DFT results

[r2SCAN+rVV10] tetragonal (P42/nmc) HfO2 with Er on 18.8% of the cation sites and compensating vacancies on 4.69% of the O sites, stress-free, one quasi-random Hf26Er6O61 cell (remark: not checked against measurements; the tetragonal cell is distorted, and is tetragonal only on average; the cell is held, and may deform if free; nearer to cubic than to tetragonal): mean optical permittivity = 4.60
[r2SCAN] Ge-doped tetragonal Hf0.25Zr0.75O2 (P42/nmc) with 6.25% of the cation sites substituted, stress-free, one quasi-random Zr23Hf7Ge2O64 cell (remark: not checked against measurements; the cell is held, and may deform if free): mean optical permittivity = 4.93
[r2SCAN] Ti-doped tetragonal ZrO2 (P42/nmc) with 12.5% of the cation sites substituted, clamped to the polar phase's (111) plane at -2% biaxial strain, in its own lowest orientation, one quasi-random Zr28Ti4O64 cell (remark: not checked against measurements; the tetragonal cell is distorted, and is tetragonal only on average): mean optical permittivity = 5.18
[r2SCAN+rVV10] monoclinic HfO2 (P21/c) alloyed with Ba and Mo at 6.25% and 6.25% of the metal sites, respectively, stress-free, one quasi-random Hf28Ba2Mo2O64 cell (remark: not checked against measurements): mean optical permittivity = 4.73
[LDA] undoped tetragonal HfO2 (P42/nmc) with charge-uncompensated vacancies on 1.56% of O sites, clamped to the polar phase's (111) plane at +2% biaxial strain, in its own lowest orientation, Hf32O63 cell (remark: not checked against measurements; the tetragonal cell is distorted, and is tetragonal only on average): mean optical permittivity = 5.30
[PBEsol] polar orthorhombic (Pca21) HfO2 with La on 6.25% of the cation sites, Y on 6.25% of the cation sites and compensating vacancies on 3.12% of the O sites, stress-free, one quasi-random Hf28La2Y2O62 cell (remark: not checked against measurements): mean optical permittivity = 5.02
[HSE06] polar orthorhombic (Pca21) ZrO2 with Ce on 3.12% of the cation sites, stress-free, one quasi-random Zr31CeO64 cell (remark: not checked against measurements): mean optical permittivity = 4.72
[LDA] P42/nmc tetragonal Hf0.5Zr0.5O2, Nd on 18.8% of cation sites, compensating O vacancies on 4.69% of O sites, stress-free, one quasi-random Hf13Zr13Nd6O61 cell (remark: not checked against measurements; the tetragonal cell is distorted, and is tetragonal only on average; the cell is held, and may deform if free; nearer to cubic than to tetragonal): mean optical permittivity = 5.21
[HSE06] Hf0.75Zr0.25O2 in the tetragonal P42/nmc phase, stress-free, one quasi-random Hf24Zr8O64 cell (remark: not checked against measurements): mean optical permittivity = 4.54
[PBEsol] HfO2 in the tetragonal P42/nmc phase, clamped to the polar phase's (011) plane at 0% biaxial strain, in its own lowest orientation (remark: not checked against measurements): mean optical permittivity = 5.16
[r2SCAN] ZrO2 in the monoclinic P21/c phase, La substituting on 3.12% of cation sites and Cl on 1.56% of anion sites, stress-free, one quasi-random Zr31LaO63Cl cell (remark: not checked against measurements): mean optical permittivity = 4.89
[r2SCAN+rVV10] Ge-doped tetragonal Hf0.5Zr0.5O2 (P42/nmc) with 3.12% of the cation sites substituted, stress-free, one quasi-random Zr16Hf15GeO64 cell (remark: not checked against measurements): mean optical permittivity = 4.92
[r2SCAN] polar o-HfO2 co-doped on the cation sublattice with Gd (12.5%) and Ta (12.5%), stress-free, one quasi-random Hf24Gd4Ta4O64 cell (remark: not checked against measurements): mean optical permittivity = 4.78
[LDA] polar orthorhombic (Pca21) Hf0.25Zr0.75O2 with Sr on 3.12% of the cation sites and compensating vacancies on 1.56% of the O sites, stress-free, one quasi-random Zr24Hf7SrO63 cell (remark: not checked against measurements): mean optical permittivity = 5.36
[LDA] P42/nmc tetragonal Hf0.5Zr0.5O2, Ga on 12.5% of cation sites, compensating O vacancies on 3.12% of O sites, clamped to the polar phase's (001) plane at -2% biaxial strain, in its own lowest orientation, one quasi-random Hf14Zr14Ga4O62 cell (remark: not checked against measurements; the tetragonal cell is distorted, and is tetragonal only on average): mean optical permittivity = 5.22
[PBEsol] P42/nmc tetragonal Hf0.5Zr0.5O2 containing 6.25% lutetium and 6.25% tantalum on the metal sites, stress-free, one quasi-random Hf14Zr14Lu2Ta2O64 cell (remark: not checked against measurements): mean optical permittivity = 5.37